Computed values

1. cubic FeNi$_{3}$(100)/cubic CsPbF$_{3}$(100) interface: r2SCAN+rVV10 with HSE06 band edges (remark: this method failed a lab check: a barrier's change between two metals on one substrate) Schottky barrier Φ$_{n}$ 1.34 eV
2. Pt2Te (space group P63/mmc): r²SCAN V$_{zz}$(Pt) -11.3 ×10²¹ V/m², electric field gradient asymmetry η at the platinum nucleus 0.00